Computed values

titanium copper germanide (Ti<sub>2</sub>CuGe) (P4/mmm, no. 123), -0.5% biaxial strain parallel to (001) by HSEsol (remark: without LO-TO splitting) => top optical phonon 348 cm-1
B2 MnZn (Pm-3m, no. 221), in the MnAl lattice by SevenNet-0 (machine-learned potential) (remark: without LO-TO splitting) => top optical phonon 179 cm-1